A neutral I antisite on the In site in potassium sodium indium iodide (K2NaInI4) [P2/m, #10] (32-atom cell, from the pure elements) was studied in LDA (remark: doubtful: it includes the strain energy of another functional's geometry), where its formation energy E_f equals 0.50 eV. Within GGA-PBEsol, a (100)-oriented LaYSbO2 surface [I4mm, #107] (7.8 Å film) (remark: doubtful) is found to have a N(E) within ~0.2 eV of E_F of 0.237 states/eV per atom. Within r²SCAN, the Fe-Ni compound FeNi6 [I4/mmm, #139] is found to have a cell length a of 2.474 angstrom, a lattice parameter c of 24.48 angstrom, a ρ_calc of 9.044 g cm⁻³, a mean nearest-neighbor separation of 2.461 angstrom and a shortest nearest-neighbor distance of 2.454 angstrom. Within SCAN0, Sb2SnTe3Se2 [P1, #1] (remark: doubtful: it includes the strain energy of another functional's geometry) is found to have a ΔE_mix vs. P1 Sb2SnSe5 and P1 Sb2SnTe5 of -9.897 meV atom⁻¹. A S dopant on a Se site (3-fold site) in Sb8Se3 [C2/m, #12] (1 in 9) was studied in r2SCAN+D3(BJ), where its cell length a equals 7.259 angstrom, its lattice parameter b equals 4.195 angstrom, its lattice parameter c equals 21.11 angstrom, its avg. dopant–NN distance (3 neighbors) equals 2.710 angstrom and its per-atom volume change ΔV/V_0 equals -0.564 %. Within HSE, a neutral Ru antisite on the vanadium site (next to 8 V) in V-Ru compound V7Ru [Im-3m, #229] (32-atom cell) is found to have a N(E) within ~0.4 eV of E_F of 0.950 states/eV per atom. magnesium germanide (Mg3Ge2) [P43212, #96] was studied in MACE-MPA-0 (machine-learned potential) (remark: doubtful: it relaxed to a cell whose proportions differ from the given one's by over 8%), where its wavenumber of the lowest-lying optical phonon at the Brillouin zone centre (negative if imaginary) equals 45.64 cm⁻¹. calcium gold tin germanide (Ca3AuSn3Ge2) [P-62m, #189] was studied in HSE, where its N(E) within ~0.2 eV of E_F equals 0.331 states/eV per atom. Within r²SCAN, SrMg2In6 [Immm] is found to have a V/N of 27.6 Å³/atom. Within HSE, a neutral Ca monovacancy in CaPd2GeSi [P4/nmm, #129] (30-atom cell) is found to have a N(E) within ~0.4 eV of E_F of 0.393 states/eV per atom. The (110) surface of OsAl [Pm-3m] (10.6 Å film) was studied in LDA, where its electron work function equals 5.18 eV. Within GGA-PBEsol, Ag substituting for Ni (site 2 of 4) in Mn2Fe5Ni7 [P4/mmm] (14.3% Ag) (remark: doubtful) is found to have a total magnetization of the cell of 19.29 μB. Within r2SCAN+SOC, BaPdGe2 [R-3m] is found to have a N(E) within ~0.4 eV of E_F of 0.318 states/eV per atom. Within PET-OMat-S (machine-learned potential), yttrium bismuth vanadium oxide (YBiV2O8) [I-4m2, #119] is found to have a V/N of 14.3 Å³/atom. Within WC, silver cadmium thallium sulfide (AgCd2TlS4) [I-42m, #121] is found to have a formation enthalpy of -0.39 eV/atom. Within BEEF-vdW, the (110) surface of Pb5Se4Te [I4/mmm] (12.4 Å film) is found to have a VBM depth below vacuum of 4.59 eV. Within PET-OMat-S (machine-learned potential), a (100)-oriented surface of Ru-Rh-Ni compound RuRhNi2 [I-4m2, #119] (7.2 Å film) is found to have a surface formation energy of 2.51 J m-2. Within rVV10, ScBr2I [C2/m, #12] is found to have a formation enthalpy of -1.89 eV/atom. Ir3S8 [R-3] was studied in GGA-PBEsol, where its N(E) within ~0.4 eV of E_F equals 0.271 states/eV per atom. Within HSE, the (001) surface of Sr2Pd [Pnma] (19.3 Å film) is found to have an electron work function of 2.52 eV. Within HSE, a (010)-oriented surface of Fe-Co-Al compound Fe2Co2Al7 [C2/m, #12] (11.1 Å film) is found to have a net magnetization of 0.64 μB/atom. Within r2SCAN+rVV10, a neutral Cu monovacancy in Fe-Pt-Cu compound FePtCu [Imm2, #44] (27-atom cell) is found to have a N(E) within ~0.4 eV of E_F of 0.503 states/eV per atom, a spin polarisation near the Fermi level of -44.82 %, a total magnetization of the cell of 32.05 μB and a maximum spin magnetic moment on a single atom of 3.359 μB. A (110)-oriented surface of Nb-Ni-Al compound NbNiAl2 [P4/mmm, #123] (10.1 Å film) was studied in r2SCAN+rVV10, where its N(E) within ~0.2 eV of E_F equals 0.431 states/eV per atom. A neutral Se monovacancy in ordered Cd0.5Zn0.5Se0.5Te0.5 [R3m, #160] (28-atom cell) was studied in HSE, where its computed maximum gap around the Fermi energy equals 1.443 eV and its computed gap between the highest occupied and lowest unoccupied levels equals 1.443 eV.